r2SCAN predicts that interstitial C at the Σ5 (310)[001] symmetric tilt grain boundary in fcc Cu (one C atom per 0.20 nm² of boundary, pulled along its normal at 0 K with the lateral lattice held, 40-site bicrystal 3.6 Å across at its narrowest with boundaries 12 Å apart, strain counted from the clean bicrystal's length) has a distance between the Cu-Cu neighbours that the load stretches most (at the highest stress) of 4.19 Å, a radius of the largest void, to the nearest nucleus (at the highest stress) of 2.3 Å and a largest lateral slip between neighbouring atoms (at the highest stress) of 0.6 Å.